With r²SCAN+U, we obtain for NiMnCl4 in #18 a largest altermagnetic splitting of 0.41 eV, a mean altermagnetic splitting of 0.056 eV and a lead of the best altermagnetic order over the best other of 5.4 meV per magnetic atom.
With r²SCAN, we obtain for LiMn2Ge in P4/mmm a net moment of 0.00 μB per atom.
Experiment gives NaPO3 (amorphous) a density of 2.48 g/cm³ (metaphosphate glass). With r²SCAN, we obtain for NaPO3 in R32 a density of 2.52 g/cm³, an energy above competing phases of 79 meV/atom and a cohesive energy of 4.92 eV/atom.
Calculations on LiEuZn3O5 in #160 with r²SCAN (remark: the magnetic order is undecided) yield a largest atomic moment of 5.92 μB, a magnetisation of 0.56 T and a lead of parallel spins over the best other order of 0.0 meV per magnetic atom.